Simulation summary

## SrZn2F6 (C2/m), neutral Cu interstitial, 36-atom cell
vdW-DF-C09 results
calculated widest gap near the Fermi level: 1.082 eV
calculated gap between filled and empty levels: 0.000 eV

## La2YScO6 (R3), Ti_La defect (site 2 of 2), 1-in-6 replacement
HSE12 results
calculated gap between filled and empty levels: 3.608 eV
net spin moment of the cell: 1 μB
largest spin moment on one atom: 0.843 μB

## Ti2VTa2C5 (Cm)
r2SCAN+SOC results
density of states within about 0.4 eV of the Fermi level: 0.323 states/eV per atom

## Ti6Ru7Al16 (Fm-3m), neutral Al vacancy (13-fold site), 29-atom cell, from the pure elements
DFT-PBEsol results
defect formation energy: 2.72 eV

## γ′-Ni3Al(311) slab, 6.4-Å-thick slab
HSEsol results
calculated band gap: 0.00 eV
measured: bulk Ni3Al (Cu3Au type, Pm-3m): band gap 0 eV (a metal, no gap)

## Mg4Rh2Ag3 (P-3m1)
DFT-r2SCAN results
lattice constant a: 4.455 Å
lattice constant c: 8.502 Å

## RbK2PtO4(100) slab (I-4m2), 9.5-Å-thick slab
r2SCAN+D3(BJ)-ATM results
work function: 4.55 eV

## TlAlPo2(100) slab (I4/mcm), 8.6-Å-thick slab
DFT-HSE06 results
ionization potential: 5.56 eV

## GdAu2Si2(100) slab (I4/mmm), 4.2-Å-thick slab
DFT-HSE06 results
density of states within about 0.2 eV of the Fermi level: 0.210 states/eV per atom
spin polarisation near the Fermi level: 1.72 %
largest spin moment on one atom: 7.125 μB

## Sc4HfN4(10-11) slab (R-3m), 8.2-Å-thick slab
HSE03 results
density of states within about 0.2 eV of the Fermi level: 0.279 states/eV per atom

## Ti6CN (P-31c), neutral V_Ti defect, 48-atom supercell
DFT-r2SCAN results
mean outward shift of the defect site's first shell of neighbours: -0.051 Å
largest shift of a host atom: 0.126 Å

## La2RuZn3 (R-3m)
BEEF-vdW results
density of states within about 0.4 eV of the Fermi level: 0.807 states/eV per atom